Relaxed structures from a DFT study of interstitial N near the interface of SiO2 on Si3N4

They can include metastable forms and reference structures, such as a clean host or a free molecule. Learned potentials proposed many of the starting structures, and made any amorphous part.

A periodic cell (H11N82O75Si97, charge -3), relaxed in r2SCAN:
265
Lattice="11.3 0 0 0 11.3 0 0.0291 0.0511 25.4063" pbc="T T T"
Si 1.06 7.974 0
O 6.314 10.151 0.123
Si 6.872 8.623 0.221
Si 3.221 9.768 0.314
O 10.503 10.589 0.322
O 9.015 5.925 0.354
N 1.824 6.513 0.36
N 10.732 7.881 0.434
Si 9.661 2.268 0.694
O 5.002 5.948 0.794
N 4.2 8.392 0.798
O 11.116 2.962 0.925
N 1.689 9.302 0.897
Si 1.182 2.026 1.061
Si 6.139 4.828 1.09
N 3.805 11.175 1.087
N 8.336 3.119 1.29
Si 3.496 3.85 1.326
Si 5.537 10.93 1.275
Si 10.03 6.626 1.409
N 6.303 1.058 1.601
O 2.586 2.552 1.669
N 5.11 3.532 1.714
N 9.292 0.886 1.841
N 6.645 7.971 1.812
Si 10.644 11.135 1.888
N 11.233 5.521 1.99
Si 1.552 6.158 1.978
Si 7.806 1.619 2.08
N 0.693 0.899 2.222
N 2.739 4.981 2.335
N 7.135 5.3 2.429
Si 5.052 8.427 2.37
Si 1.333 9.216 2.599
Si 5.548 2.176 2.714
Si 8.07 3.914 2.81
N 5.236 10.069 2.786
N 9.18 7.118 2.894
N 11.006 9.787 2.866
Si 3.787 11.041 2.886
Si 7.425 6.946 2.952
H 10.295 9.072 2.98
N 1.508 7.563 3.082
N 7.1 2.569 3.406
Si 11.018 4.627 3.452
H 3.667 6.894 3.495
N 2.413 10.212 3.51
N 4.343 1.285 3.606
N 0.919 3.44 3.733
N 9.531 3.858 3.726
N 4.449 7.5 3.691
Si 0.744 1.709 3.858
Si 2.422 4.261 3.859
H 9.76 1.849 4.186
N 10.527 1.294 4.527
Si 9.705 6.728 4.54
N 11.208 6.004 4.625
N 6.877 7.387 4.573
N 2.469 5.689 4.73
Si 1.389 6.935 4.743
N 2.017 1.164 4.891
N 3.486 3.543 4.977
Si 3.582 1.88 5.1
N 8.498 5.557 5.126
Si 1.949 10.739 5.125
H 7.507 2.426 5.238
Si 5.294 7.226 5.176
Si 9.101 4.019 5.472
N 0.405 10.451 5.729
N 9.326 7.8 5.834
Si 10.373 0.35 5.905
Si 7.846 6.864 5.925
N 8.189 2.67 5.961
Si 3.355 5.003 5.975
N 4.916 5.682 6.023
H 5.658 10.719 6.13
N 1.89 7.718 6.209
N 3.153 10.146 6.197
N 9.022 10.686 6.335
H 10.916 4.998 6.423
N 5.136 8.303 6.547
N 4.289 1.528 6.616
N 10.256 4.268 6.659
Si 3.416 8.535 6.801
Si 4.444 11.109 6.847
Si 9.388 9.081 6.929
N 2.3 5.156 7.357
Si 5.88 5.262 7.424
N 7.07 6.569 7.385
N 10.824 0.828 7.462
N 6.175 3.543 7.541
Si 0.456 10.637 7.454
Si 7.571 2.45 7.562
Si 1.863 6.787 7.749
N 7.792 9.151 7.785
Si 8.113 10.89 7.836
N 6.91 0.824 7.856
Si 6.4 8.146 7.885
Si 4.773 2.572 8.016
N 10.846 9.265 7.965
N 1.714 0.177 8.248
N 0.645 3.088 8.296
Si 10.326 3.739 8.263
N 3.232 7.658 8.285
N 9.006 2.666 8.541
N 4.389 10.747 8.527
Si 0.609 1.44 8.646
Si 2.004 4.025 8.628
N 3.352 3.081 8.804
N 5.016 5.513 8.846
N 0.619 6.947 8.93
Si 5.738 0.348 9.158
Si 0.323 8.6 9.339
N 8.957 11.186 9.309
Si 4.351 6.97 9.418
Si 2.792 10.887 9.448
N 5.661 8.12 9.46
N 5.279 1.898 9.558
N 10.231 4.857 9.552
H 5.477 5.075 9.651
Si 9.462 1.499 9.761
N 1.79 9.493 9.901
H 9.347 4.894 10.045
N 1.689 4.804 10.122
N 11.16 1.373 10.248
Si 0.248 5.732 10.19
Si 3.733 2.21 10.317
N 6.478 10.631 10.273
N 2.944 0.775 10.599
Si 8.017 11.217 10.742
Si 5.854 9.125 10.848
N 3.767 6.445 10.925
N 10.928 8.719 10.889
N 8.352 1.631 11.033
H 8.77 7.15 11.085
Si 2.921 4.954 11.309
Si 1.181 9.274 11.499
N 3.58 3.392 11.621
N 11.136 6.272 11.804
Si 9.97 7.609 11.794
N 4.391 9.1 11.809
Si 0.46 1.076 11.896
O 6.556 5.475 11.934
O 6.976 8.762 11.992
Si 3.738 7.545 12.231
N 8.504 10.848 12.343
N 2.019 8 12.43
N 0.853 10.699 12.366
Si 8.704 1.27 12.663
O 1.668 1.934 12.656
O 2.182 5.359 12.715
Si 1.124 6.577 12.909
N 10.384 1.536 12.951
N 5.852 11.002 13.015
Si 3.118 2.612 13.14
Si 7.271 9.985 13.068
N 9.672 8.303 13.348
Si 4.466 10.058 13.282
Si 6.305 5.995 13.361
H 10.208 9.161 13.446
N 4.698 6.861 13.524
O 7.442 1.774 13.617
O 4.587 1.969 13.611
O 3.141 10.901 13.652
Si 5.952 1.139 13.935
Si 1.566 10.636 13.918
O 7.526 6.945 14.06
O 2.631 3.329 14.533
O 0.748 6.746 14.489
Si 10.866 1.464 14.586
Si 8.481 8.115 14.589
O 6.311 4.958 14.688
N 7.534 9.565 14.716
O 0.845 0.456 14.78
O 1.327 9.291 14.762
N 4.823 9.267 14.795
Si 4.526 7.601 15.056
Si 1.496 7.845 15.44
O 5.955 0.465 15.453
N 11.293 2.836 15.483
O 9.68 1.039 15.573
O 3.026 7.405 15.627
Si 6.103 10.114 15.594
Si 1.637 3.126 15.813
O 9.189 7.878 16.04
Si 6.42 5.587 16.173
O 5.543 6.971 16.164
O 2.212 1.802 16.635
Si 10.271 2.138 16.842
O 1.577 4.464 16.783
O 10.477 5.751 16.916
O 7.832 5.899 16.949
O 0.919 8.004 16.944
O 5.743 4.471 17.114
Si 9.217 6.714 17.164
O 5.927 9.803 17.195
O 8.677 2.383 17.287
O 11.16 0.945 17.639
Si 0.197 4.718 17.638
O 1.797 10.477 17.595
Si 1.446 0.793 17.675
O 10.78 3.343 17.967
Si 1.093 9.113 18.109
O 7.176 0.404 18.298
Si 7.912 1.814 18.538
O 4.194 3.036 18.477
Si 5.887 10.784 18.484
O 4.564 0.394 18.642
Si 5.598 3.85 18.562
O 10.905 9.489 18.627
O 9.376 7.361 18.692
O 6.78 2.859 19.031
O 2.154 1.274 19.078
O 0.554 5.396 19.079
Si 3.715 1.655 19.18
O 1.906 8.396 19.342
Si 9.818 8.703 19.509
O 8.974 1.484 19.718
O 5.641 5.029 19.681
O 8.472 9.535 19.798
O 5.969 9.946 19.9
O 3.756 6.683 20.214
Si 0.748 5.042 20.624
Si 2.428 7.518 20.589
O 3.944 2.038 20.749
O 1.853 3.853 20.77
Si 7.285 9.877 20.837
Si 4.851 5.709 20.892
O 10.513 8.677 21.02
Si 8.923 0.979 21.226
O 1.346 6.455 21.215
O 10.661 4.564 21.384
O 7.601 0.043 21.508
Si 3.19 3.261 21.479
O 10.172 11.315 21.587
O 4.161 4.526 21.771
O 2.912 8.528 21.78
O 5.827 6.528 21.886
O 7.192 8.751 22.015
O 8.978 2.375 22.069
Si 10.771 9.903 22.078
O 1.047 10.246 22.33
Si 10.049 3.522 22.491
Si 6.792 7.401 22.834
O 2.741 2.584 22.864
O 11.31 2.664 23.023
Si 2.158 9.271 22.978
O 8.08 6.487 23.261
O 10.11 9.431 23.482
Si 1.432 2.963 23.691
O 9.322 4.304 23.726
O 1.419 4.646 23.791
O 1.281 8.191 23.82
O 3.677 6.548 23.991
O 3.18 9.92 24.074
Si 8.335 5.374 24.431
N 6.106 7.781 24.37
Si 2.531 5.53 24.59
H 9.561 1.811 24.739
O 1.539 1.883 24.906
O 6.922 4.786 25.023
Si 4.7 7.179 25.123
Si 9.964 9.268 25.075
O 3.36 4.265 25.185
O 8.446 8.88 25.345

A periodic cell (H11N82O75Si97, charge -3), relaxed in r2SCAN:
265
Lattice="11.3 0 0 0 11.3 0 0.0291 0.0511 25.4063" pbc="T T T"
O 6.315 10.141 0.126
Si 6.879 8.615 0.226
N 1.807 6.467 0.333
Si 3.224 9.728 0.29
O 10.503 10.588 0.328
O 8.988 5.92 0.372
N 10.728 7.864 0.42
Si 9.64 2.251 0.684
O 4.992 5.938 0.811
N 4.199 8.368 0.807
O 11.099 2.94 0.906
N 1.684 9.269 0.862
Si 1.167 2.008 1.039
Si 6.121 4.814 1.108
N 3.792 11.147 1.068
N 8.322 3.106 1.294
Si 3.485 3.827 1.32
Si 5.524 10.918 1.27
Si 10.019 6.62 1.409
N 6.284 1.048 1.604
O 2.57 2.531 1.654
N 5.094 3.519 1.732
N 9.273 0.871 1.838
N 6.647 7.966 1.82
Si 10.631 11.128 1.891
N 11.217 5.508 1.987
Si 1.54 6.136 1.958
Si 7.789 1.605 2.08
N 0.682 0.889 2.212
N 2.723 4.959 2.326
N 7.121 5.289 2.444
Si 5.049 8.418 2.37
Si 1.325 9.195 2.569
Si 5.532 2.16 2.724
Si 8.057 3.9 2.811
N 5.223 10.062 2.784
N 9.173 7.113 2.902
N 11.001 9.768 2.851
Si 3.77 11.026 2.876
Si 7.418 6.937 2.961
H 10.289 9.054 2.963
N 1.501 7.546 3.063
N 7.088 2.554 3.41
Si 11.002 4.622 3.451
H 3.656 6.891 3.486
N 2.398 10.193 3.495
N 4.323 1.27 3.615
N 0.9 3.431 3.73
N 9.514 3.854 3.731
N 4.44 7.492 3.689
Si 0.727 1.7 3.843
Si 2.406 4.25 3.854
H 9.741 1.843 4.155
N 10.502 1.277 4.492
N 11.198 6.002 4.625
Si 9.694 6.727 4.551
N 6.863 7.384 4.583
N 2.456 5.682 4.72
Si 1.379 6.93 4.731
N 1.992 1.147 4.886
N 3.458 3.532 4.986
Si 3.554 1.868 5.111
N 8.487 5.558 5.137
Si 1.925 10.721 5.109
H 7.457 2.452 5.24
Si 5.277 7.216 5.174
Si 9.081 4.016 5.472
N 0.376 10.421 5.703
N 9.313 7.793 5.85
Si 10.347 0.331 5.867
Si 7.831 6.86 5.936
N 8.135 2.693 5.967
Si 3.332 5.001 5.973
N 4.9 5.669 6.009
N 1.883 7.712 6.205
N 3.131 10.146 6.197
H 5.613 10.709 6.257
N 8.989 10.681 6.316
H 10.944 4.949 6.382
N 4.24 1.535 6.649
N 10.261 4.246 6.637
N 5.107 8.285 6.555
Si 3.392 8.539 6.804
Si 9.37 9.084 6.936
Si 4.373 11.122 6.914
N 10.81 0.837 7.403
N 2.279 5.176 7.358
Si 5.842 5.264 7.426
N 7.041 6.561 7.394
Si 0.429 10.633 7.427
Si 7.539 2.465 7.573
N 6.135 3.547 7.602
Si 1.839 6.808 7.76
N 7.761 9.151 7.77
Si 8.07 10.895 7.81
N 6.871 0.843 7.883
Si 6.377 8.147 7.877
N 10.829 9.273 7.976
Si 4.735 2.562 8.067
N 1.697 0.17 8.201
Si 10.33 3.735 8.245
N 0.652 3.095 8.287
N 3.193 7.702 8.316
N 8.994 2.681 8.521
Si 0.593 1.436 8.591
Si 1.999 4.04 8.629
N 4.316 10.783 8.604
N 4.936 5.547 8.821
N 3.343 3.113 8.854
N 0.61 6.981 8.96
Si 5.706 0.357 9.196
N 8.94 11.16 9.261
Si 4.328 7.015 9.438
Si 0.299 8.639 9.382
N 10.254 4.859 9.534
N 5.654 8.132 9.464
Si 2.7 10.949 9.492
N 5.213 1.882 9.628
H 5.232 4.947 9.582
Si 9.438 1.481 9.712
N 1.715 9.573 9.978
N 11.134 1.311 10.15
N 1.72 4.841 10.122
H 9.404 4.818 10.077
Si 0.258 5.745 10.196
N 6.466 10.627 10.279
Si 3.673 2.252 10.402
N 2.721 0.893 10.623
Si 8.021 11.195 10.709
N 10.876 8.732 10.926
Si 5.855 9.134 10.856
N 8.268 1.609 10.951
N 3.877 6.493 11
H 8.783 7.075 11.024
Si 2.944 5.012 11.301
N 3.712 3.502 11.64
Si 1.109 9.324 11.592
Si 0.45 1.068 11.818
N 11.136 6.251 11.809
Si 9.957 7.556 11.771
O 7.033 8.771 11.943
N 4.449 9.134 11.891
Si 3.7 7.617 12.3
N 8.597 10.857 12.303
N 1.987 8.001 12.376
N 0.778 10.735 12.497
Si 8.799 1.314 12.559
N 10.364 1.845 12.629
O 2.25 5.453 12.696
O 1.376 1.876 12.926
Si 1.117 6.579 12.934
O 5.589 4.681 12.967
Si 7.355 9.99 13.026
N 5.977 11.07 13.042
Si 4.372 3.577 13.286
N 9.574 8.166 13.328
Si 4.531 10.202 13.302
H 10.151 8.977 13.54
O 3.22 11.08 13.479
O 7.722 1.783 13.692
O 5.096 2.205 13.713
N 4.609 7.022 13.742
Si 0.061 2.471 13.899
Si 5.964 5.931 13.917
O 7.405 6.752 13.885
Si 6.258 1.161 14.006
Si 1.691 10.818 13.994
N 0.617 3.889 14.481
O 3.424 3.988 14.539
O 0.789 6.849 14.502
Si 8.35 7.955 14.507
O 1.555 9.311 14.601
N 7.496 9.45 14.647
N 4.777 9.5 14.896
O 10.374 1.83 15.091
Si 4.445 7.873 15.24
O 1.308 0.372 15.259
O 6.185 5.156 15.342
Si 1.983 3.702 15.395
O 6.234 0.498 15.507
Si 1.492 7.972 15.453
Si 6.202 10.152 15.63
O 3.004 7.548 15.863
O 9.004 7.817 15.978
O 2.263 2.297 16.18
O 5.572 7.385 16.338
Si 10.322 1.952 16.676
O 1.669 4.773 16.692
Si 6.285 5.971 16.726
O 10.412 5.857 16.801
Si 1.626 0.869 16.887
O 0.754 8.2 16.872
O 8.787 1.62 17.102
Si 9.232 6.83 17.233
O 6.165 9.893 17.244
O 10.649 3.396 17.312
Si 0.182 4.763 17.341
O 0.049 0.94 17.361
O 7.759 6.137 17.383
O 1.995 10.51 17.397
O 5.45 5.115 17.774
Si 1.224 9.268 18.026
O 4.747 2.719 18.311
O 2.294 1.447 18.384
Si 8.024 1.783 18.485
O 7.299 3.235 18.604
Si 5.873 10.749 18.591
O 4.431 0.117 18.75
O 6.922 0.646 18.659
Si 5.806 3.86 18.71
O 9.601 7.539 18.669
O 11.111 9.7 18.733
Si 3.756 1.586 18.935
O 0.292 5.142 18.934
O 2.07 8.375 19.163
Si 9.999 8.859 19.523
O 9.061 1.5 19.702
O 8.601 9.619 19.807
O 6.061 9.818 19.927
O 5.718 4.558 20.178
O 3.829 6.555 20.184
Si 2.479 7.453 20.427
O 3.744 2.085 20.502
Si 0.62 4.994 20.475
O 1.69 3.794 20.673
O 1.301 6.421 20.921
Si 7.382 9.836 20.852
Si 4.799 5.564 21.04
O 10.618 8.742 21.051
Si 8.961 0.985 21.22
Si 3.018 3.209 21.376
O 10.582 4.59 21.375
O 7.666 11.313 21.521
O 10.241 0.075 21.625
O 2.868 8.429 21.696
O 3.888 4.503 21.877
O 8.929 2.392 22.047
O 5.757 6.468 21.986
O 7.26 8.674 21.997
Si 10.845 9.962 22.114
O 1.123 10.265 22.376
Si 10 3.537 22.483
O 2.604 2.434 22.725
Si 6.786 7.363 22.847
Si 2.19 9.187 22.933
O 11.243 2.665 23.026
O 8.07 6.45 23.272
O 10.143 9.463 23.49
Si 1.394 2.912 23.644
O 9.296 4.281 23.754
O 1.447 4.592 23.756
O 1.279 8.132 23.779
O 3.683 6.531 23.998
O 3.229 9.802 24.043
N 6.111 7.771 24.382
Si 8.313 5.353 24.452
Si 2.542 5.487 24.565
H 9.524 1.79 24.732
O 1.528 1.865 24.885
O 6.901 4.766 25.042
Si 4.702 7.162 25.129
Si 9.971 9.268 25.075
O 3.379 4.234 25.175
O 8.45 8.88 25.336
Si 1.084 7.986 25.369

A periodic cell (H11N82O75Si97, net moment 1 μB), relaxed in r2SCAN:
265
Lattice="11.3 0 0 0 11.3 0 0.0291 0.0511 25.4063" pbc="T T T"
O 6.323 10.171 0.129
Si 6.892 8.651 0.227
N 1.811 6.49 0.315
Si 3.227 9.762 0.295
O 10.52 10.61 0.307
O 9.026 5.901 0.355
N 10.735 7.882 0.39
Si 9.637 2.264 0.673
O 5.005 5.954 0.782
N 4.204 8.393 0.793
O 11.094 2.955 0.913
N 1.689 9.288 0.857
Si 1.165 2.025 1.049
Si 6.135 4.827 1.071
N 3.792 11.173 1.079
N 8.312 3.114 1.278
Si 3.493 3.841 1.3
Si 5.526 10.936 1.273
Si 10.032 6.633 1.388
N 6.282 1.063 1.61
O 2.572 2.55 1.655
N 5.103 3.535 1.71
N 9.274 0.882 1.822
N 6.651 7.989 1.813
Si 1.544 6.146 1.937
Si 10.631 11.138 1.872
N 11.224 5.519 1.981
Si 7.789 1.615 2.073
N 0.684 0.897 2.214
N 2.729 4.973 2.309
N 7.125 5.304 2.417
Si 5.048 8.435 2.356
Si 1.318 9.204 2.555
Si 5.533 2.181 2.716
Si 8.05 3.912 2.79
N 10.993 9.779 2.837
N 5.222 10.072 2.788
Si 7.416 6.945 2.936
N 9.173 7.117 2.886
H 10.282 9.061 2.935
Si 3.771 11.035 2.871
N 1.492 7.554 3.051
N 7.089 2.57 3.411
Si 10.997 4.623 3.434
H 3.648 6.898 3.456
N 2.396 10.197 3.49
N 4.319 1.28 3.616
N 0.896 3.434 3.726
N 9.509 3.85 3.719
N 4.428 7.5 3.673
Si 0.719 1.703 3.829
Si 2.402 4.251 3.825
H 9.729 1.844 4.092
N 10.48 1.286 4.464
Si 9.676 6.718 4.527
N 11.182 5.997 4.629
N 6.852 7.382 4.571
N 2.447 5.682 4.702
Si 1.362 6.925 4.699
N 1.974 1.147 4.899
N 3.453 3.529 4.971
Si 3.542 1.867 5.089
N 8.463 5.542 5.118
Si 5.267 7.213 5.145
Si 1.911 10.718 5.082
H 7.435 2.426 5.255
Si 9.052 4 5.444
N 0.346 10.405 5.658
Si 10.296 0.308 5.797
N 9.279 7.779 5.837
Si 3.333 4.994 5.933
Si 7.806 6.836 5.916
N 8.113 2.678 5.983
N 4.898 5.661 6.002
N 1.863 7.704 6.188
N 3.111 10.135 6.199
H 5.623 10.689 6.285
N 8.938 10.68 6.316
H 10.886 4.95 6.374
N 10.204 4.247 6.637
N 5.088 8.273 6.551
N 4.225 1.522 6.651
Si 3.371 8.515 6.776
Si 9.303 9.071 6.895
Si 4.363 11.108 6.888
N 10.76 0.82 7.34
N 2.287 5.16 7.329
Si 5.828 5.258 7.414
N 7.026 6.553 7.394
Si 0.384 10.616 7.363
Si 7.529 2.455 7.586
N 6.117 3.529 7.639
Si 1.823 6.783 7.711
N 7.732 9.151 7.798
Si 8.055 10.884 7.834
N 6.853 0.835 7.932
Si 6.349 8.131 7.863
N 10.764 9.281 7.936
Si 4.713 2.543 8.048
N 1.667 0.167 8.13
N 0.616 3.115 8.244
Si 10.277 3.741 8.231
N 3.165 7.673 8.303
Si 0.564 1.456 8.431
N 8.981 2.644 8.574
Si 1.972 4.046 8.581
N 4.295 10.784 8.613
N 3.291 3.073 8.844
N 4.919 5.523 8.822
N 0.555 6.943 8.889
Si 5.698 0.345 9.212
Si 0.224 8.587 9.281
N 8.901 11.177 9.328
Si 4.29 6.985 9.419
Si 2.678 10.862 9.353
N 10.193 4.858 9.526
N 5.602 8.13 9.461
H 5.276 4.958 9.583
N 5.144 1.849 9.661
Si 9.495 1.457 9.753
N 1.694 9.509 9.861
N 11.2 1.265 10.048
N 1.694 4.859 10.071
Si 0.214 5.728 10.142
H 9.431 4.672 10.163
N 6.45 10.649 10.34
Si 3.615 2.256 10.357
N 2.612 0.844 10.588
Si 5.795 9.127 10.843
Si 8.029 11.2 10.79
H 8.739 7.056 10.909
N 10.851 8.687 10.861
N 3.831 6.433 11.001
N 8.524 1.599 11.147
Si 1.002 0.877 11.311
Si 2.86 4.978 11.29
Si 1.113 9.21 11.45
N 3.499 3.39 11.671
Si 9.891 7.521 11.694
N 11.094 6.241 11.767
N 4.352 9.097 11.877
O 6.925 8.704 11.957
O 0.302 3.306 12.165
Si 3.672 7.554 12.289
N 0.866 10.7 12.251
N 1.95 7.982 12.397
N 8.436 10.815 12.431
N 0.723 2.124 12.566
O 2.162 5.397 12.712
Si 8.573 1.218 12.794
Si 1.05 6.567 12.893
Si 7.198 9.885 13.073
N 5.819 10.979 13.071
O 5.244 4.5 13.159
N 9.442 8.086 13.251
Si 4.397 10.106 13.322
Si 4.039 3.387 13.352
H 10.029 8.862 13.545
O 7.318 1.848 13.608
O 3.076 10.995 13.576
N 4.538 6.948 13.735
O 9.775 1.517 13.798
O 4.716 2.014 13.84
Si 1.519 10.642 13.828
O 7.292 6.575 13.856
Si 5.987 1.067 14.045
Si 5.824 5.79 13.963
Si 11.308 1.78 14.13
O 2.852 3.582 14.514
O 0.685 6.773 14.477
Si 8.249 7.794 14.455
O 0.761 0.46 14.674
O 1.258 9.309 14.674
N 7.361 9.281 14.67
N 4.643 9.421 14.908
Si 4.361 7.793 15.227
N 0.14 2.845 15.432
O 6.064 5.07 15.409
Si 1.369 7.899 15.449
O 6.13 0.38 15.521
Si 6.089 10.029 15.65
Si 1.849 3.224 15.766
O 2.889 7.487 15.782
O 9.051 7.604 15.857
O 5.487 7.331 16.323
O 2.405 1.823 16.444
O 1.625 4.511 16.774
Si 6.227 5.944 16.757
O 9.024 1.96 16.948
Si 10.621 2.261 16.905
O 10.41 5.69 16.946
O 0.751 8.119 16.923
Si 9.218 6.75 17.224
O 6.037 9.782 17.253
O 0.099 0.93 17.405
O 7.726 6.1 17.355
Si 1.702 0.779 17.524
O 1.984 10.459 17.506
Si 0.27 4.818 17.667
O 5.397 5.157 17.851
O 10.905 3.391 18.018
Si 1.221 9.14 18.118
O 7.088 0.588 18.249
Si 8.102 1.827 18.3
O 4.62 2.83 18.395
O 7.237 3.194 18.493
Si 5.952 10.789 18.525
O 9.582 7.535 18.609
O 4.544 0.244 18.734
O 11.119 9.652 18.743
Si 5.791 3.89 18.758
O 2.289 1.392 18.909
O 0.609 5.49 19.079
Si 3.865 1.635 19.182
O 2.105 8.313 19.222
O 9.085 1.48 19.538
Si 9.974 8.824 19.532
O 8.594 9.609 19.768
O 6.107 9.949 19.907
O 5.806 4.563 20.227
O 3.916 6.563 20.236
Si 2.603 7.483 20.547
Si 0.819 5.094 20.636
O 3.992 2.132 20.714
O 1.892 3.872 20.688
Si 7.415 9.9 20.851
O 10.601 8.712 21.044
Si 9.032 1.027 21.095
Si 4.908 5.593 21.104
O 1.47 6.485 21.186
O 7.715 0.104 21.432
O 10.726 4.636 21.371
O 10.28 0.069 21.491
Si 3.162 3.267 21.511
O 3.003 8.544 21.718
O 9.033 2.458 21.863
O 4.03 4.552 21.997
O 5.871 6.529 21.977
O 7.288 8.765 22.007
Si 10.857 9.971 22.079
O 1.139 10.271 22.303
Si 10.062 3.574 22.442
O 2.643 2.466 22.788
Si 6.855 7.439 22.87
Si 2.228 9.256 22.94
O 11.272 2.677 23.011
O 8.144 6.536 23.286
O 10.151 9.521 23.462
Si 1.403 2.936 23.676
O 9.289 4.303 23.671
O 1.455 4.62 23.737
O 1.315 8.186 23.763
O 3.695 6.563 23.98
O 3.233 9.893 24.053
Si 8.341 5.38 24.423
N 6.129 7.812 24.378
Si 2.555 5.517 24.551
H 9.532 1.819 24.713
O 1.517 1.872 24.896
O 6.922 4.799 25.003
Si 4.718 7.191 25.113
Si 9.98 9.295 25.052
O 3.376 4.252 25.157
O 8.461 8.908 25.318
Si 1.095 8.012 25.352
